TmRhIn (P-62m) by r2SCAN => unscreened plasma frequency 3.29 eV, rms band velocity at the Fermi level 3.89 ×10⁵ m/s, electrical resistivity times electron MFP 19.3 ×10⁻¹⁶ Ω m², minimum unscreened plasma frequency 2.80 eV, maximum plasma energy ħω_p 4.09 eV, ρλ product along the best axis 12.8 ×10⁻¹⁶ Ω m²
orthorhombic Pd4 Si1 Sr1 (Pmma) by r2SCAN => g(EF) 0.33 per eV per atom
monoclinic In2 Mg3 Ti3 (Pm) by r2SCAN => Ti 3d contribution to N(EF) in states per eV per Ti atom 0.89, In 5s contribution to N(EF) in states per eV per In atom 0.007, In 5p contribution to N(EF) in states per eV per In atom 0.22
triclinic Ag2 S1 Se3 Si1 Sr1 (P1) by r2SCAN+rVV10 => electron band mass 0.24 m_0